{"compound": "clean Ru(0001) surface", "system": "TiBr4 adsorbed on a full inhibitor layer of (dimethylamino)trimethylsilane (bound by SiMe3(NMe2) → SiC5H14N* + ½ H2; 1.9 per nm²), less one molecule per cell,, 1.57 nm² periodic slab model", "method": "transition-state theory on rev-vdW-DF2//r2SCAN+rVV10", "remark": "not checked against measurements; with estimated vibrations", "Arrhenius desorption activation energy of the intact molecule at 400 °C [eV]": 3.72, "250 °C rate constant for desorption as the intact molecule, as log10(k/s⁻¹)": -18.4, "400 °C rate constant for desorption as the intact molecule, as log10(k/s⁻¹)": -10.3, "550 °C rate constant for desorption as the intact molecule, as log10(k/s⁻¹)": -5.3}
{"compound": "bare TiN(100)", "system": "WOCl4 adsorbed on a full inhibitor layer of aniline (bound by aniline → C6H6N* + ½ H2; 4.5 per nm²), less one molecule per cell,, 1.78 nm² cell", "method": "transition-state theory on r2SCAN+rVV10", "remark": "not checked against measurements; with estimated vibrations", "Arrhenius desorption activation energy of the intact molecule at 400 °C [eV]": 3.48, "log10 of the desorption prefactor of the molecularly adsorbed species in s⁻¹ at 400 °C": 18.8, "250 °C rate constant for desorption as the intact molecule, as log10(k/s⁻¹)": -14.8, "400 °C rate constant for desorption as the intact molecule, as log10(k/s⁻¹)": -7.3, "550 °C rate constant for desorption as the intact molecule, as log10(k/s⁻¹)": -2.6}
{"compound": "clean W(110) surface", "system": "dimethylbis(methylcyclopentadienyl)hafnium adsorbed on a full inhibitor layer of acetylacetone (enol) (bound by Hacac → C5H7O2* + ½ H2; 2.7 per nm²), less one molecule per cell,, 1.48 nm² periodic slab model", "method": "transition-state theory on rev-vdW-DF2//r2SCAN+rVV10", "remark": "not checked against measurements; with estimated vibrations", "Arrhenius desorption activation energy of the intact molecule at 250 °C [eV]": 1.53, "150 °C rate constant for desorption as the intact molecule, as log10(k/s⁻¹)": 1.9, "250 °C rate constant for desorption as the intact molecule, as log10(k/s⁻¹)": 5.4, "350 °C rate constant for desorption as the intact molecule, as log10(k/s⁻¹)": 7.7}
{"compound": "Ge(100) (2×1) reconstructed surface with every dimer atom capped by one H", "system": "bis(ethylcyclopentadienyl)ruthenium adsorbed, 1.28 nm² periodic slab model", "method": "transition-state theory on ωB97M-V//r2SCAN+rVV10", "remark": "not checked against measurements", "Arrhenius desorption activation energy of the intact molecule at 250 °C [eV]": 0.70, "150 °C rate constant for desorption as the intact molecule, as log10(k/s⁻¹)": 8.9, "250 °C rate constant for desorption as the intact molecule, as log10(k/s⁻¹)": 10.5, "350 °C rate constant for desorption as the intact molecule, as log10(k/s⁻¹)": 11.6, "450 °C rate constant for desorption as the intact molecule, as log10(k/s⁻¹)": 12.3}
{"compound": "amorphous SiO2 with 4.1 OH per nm²", "system": "bis(N,N'-diisopropylacetamidinato)cobalt adsorbed, 1.45 nm² cell", "method": "transition-state theory on ωB97M-V//r2SCAN+rVV10", "remark": "not checked against measurements; one patch of a glass that a learned potential made; the slab has a lower form", "Arrhenius desorption activation energy of the intact molecule at 250 °C [eV]": 1.49, "150 °C rate constant for desorption as the intact molecule, as log10(k/s⁻¹)": 3.4, "250 °C rate constant for desorption as the intact molecule, as log10(k/s⁻¹)": 6.8, "350 °C rate constant for desorption as the intact molecule, as log10(k/s⁻¹)": 9.0, "450 °C rate constant for desorption as the intact molecule, as log10(k/s⁻¹)": 10.7}
{"compound": "amorphous HfO2 with 6.7 OH per 100 Å² of surface", "system": "Si3H8 adsorbed, 1.19 nm² periodic slab model", "method": "transition-state theory on HSE06-D3(BJ)//r2SCAN+rVV10", "remark": "not checked against measurements; one patch of a glass that a learned potential made", "Arrhenius desorption activation energy of the intact molecule at 250 °C [eV]": 0.93, "150 °C rate constant for desorption as the intact molecule, as log10(k/s⁻¹)": 6.0, "250 °C rate constant for desorption as the intact molecule, as log10(k/s⁻¹)": 8.1, "350 °C rate constant for desorption as the intact molecule, as log10(k/s⁻¹)": 9.5, "450 °C rate constant for desorption as the intact molecule, as log10(k/s⁻¹)": 10.5}
{"compound": "clean Cu(111) surface", "system": "Si(NCO)4 adsorbed, 0.88 nm² periodic slab model", "method": "transition-state theory on r2SCAN+rVV10", "Arrhenius desorption activation energy of the intact molecule at 250 °C [eV]": 0.70, "log10 of the desorption prefactor of the molecularly adsorbed species in s⁻¹ at 250 °C": 17.4, "150 °C rate constant for desorption as the intact molecule, as log10(k/s⁻¹)": 9.0, "250 °C rate constant for desorption as the intact molecule, as log10(k/s⁻¹)": 10.7, "350 °C rate constant for desorption as the intact molecule, as log10(k/s⁻¹)": 11.7, "450 °C rate constant for desorption as the intact molecule, as log10(k/s⁻¹)": 12.5}
{"compound": "amorphous WO3 with 4.1 OH per nm² (a model of tungsten's native oxide), carrying the product of O-H* + Ru(dmpd)2 → O-Ru(dmpd)* + Hdmpd", "system": "H2 adsorbed, 1.46 nm² periodic slab model", "method": "transition-state theory on HSE06-D3(BJ)//r2SCAN+rVV10", "remark": "not checked against measurements; one patch of a glass that a learned potential made; the precursor's own reaction is doubtful", "Arrhenius desorption activation energy of the intact molecule at 250 °C [eV]": 0.48, "150 °C rate constant for desorption as the intact molecule, as log10(k/s⁻¹)": 9.9, "250 °C rate constant for desorption as the intact molecule, as log10(k/s⁻¹)": 11.0, "350 °C rate constant for desorption as the intact molecule, as log10(k/s⁻¹)": 11.7, "450 °C rate constant for desorption as the intact molecule, as log10(k/s⁻¹)": 12.2}
{"compound": "clean Mo(110) surface", "system": "MoO2Cl2 adsorbed on a full inhibitor layer of benzenethiol (bound by PhSH → C6H5S* + ½ H2; 2.0 per nm²), 1.54 nm² periodic slab model", "method": "transition-state theory on optB88-vdW//r2SCAN+rVV10", "remark": "not checked against measurements; the inhibitors move aside, over an unknown barrier; with estimated vibrations", "Arrhenius desorption activation energy of the intact molecule at 400 °C [eV]": 1.93, "250 °C rate constant for desorption as the intact molecule, as log10(k/s⁻¹)": -0.5, "400 °C rate constant for desorption as the intact molecule, as log10(k/s⁻¹)": 3.7, "550 °C rate constant for desorption as the intact molecule, as log10(k/s⁻¹)": 6.3}
{"compound": "hydroxylated m-ZrO2(-111) with 4.5 bridging OH/nm²", "system": "MoCl5 adsorbed on a full inhibitor layer of butanal (bound by butanal + H* → C4H9O*; 3.0 per nm²), less one molecule per cell,, 1.33 nm² periodic slab model", "method": "transition-state theory on HSE06-D3(BJ)//r2SCAN+rVV10", "remark": "not checked against measurements; with estimated vibrations", "Arrhenius desorption activation energy of the intact molecule at 400 °C [eV]": 1.73, "250 °C rate constant for desorption as the intact molecule, as log10(k/s⁻¹)": 1.1, "400 °C rate constant for desorption as the intact molecule, as log10(k/s⁻¹)": 4.8, "550 °C rate constant for desorption as the intact molecule, as log10(k/s⁻¹)": 7.1}